First-principles data

- Mg₂PbSiAs₄ in I4̄, No. 82: LAK calculated lowest direct band-gap energy E_dir 0.999 eV
- Sr₆AsN in C2/m, No. 12, -3% uniaxial strain along [100]: DFT-HSE06 minimum optical phonon frequency ω_min at the Γ point (imaginary modes negative) 51.82 cm-1
- Na₂BaSiTe₄ in I4̄2m, No. 121: DFT-HSE06 calculated lowest direct band-gap energy E_dir 1.786 eV
- KAlSbH in R3m, No. 160: DFT-HSE06 calculated energy band gap 2.38 eV
- ordered Sc₀.₇₅In₀.₂₅N in Pmmm, No. 47, -1.2% biaxial strain in the (010) plane: SCAN+rVV10 mean atomic volume 11.5 A^3/atom
- IrCd₂ in Fm3̄m, No. 225, on the lattice of IrIn2: DFT-r2SCAN DOS near EF (about ±0.2 eV) 0.424 states/eV per atom, ⟨vF⟩ 6.183 10⁵ m/s
- HgZnSSe in R3m, No. 160, -0.5% biaxial strain in the (0001) plane: optPBE-vdW minimum optical phonon frequency ω_min at the Γ point (imaginary modes negative) 17.31 cm-1
- Nb₂TiSiC₄ in P3m1, No. 156, +3% shear strain between [1-100] and [0001]: PET-OMat-S (machine-learned potential) E_strained − E_unstrained 1.896 meV/atom, shear stress τ 1.502 GPa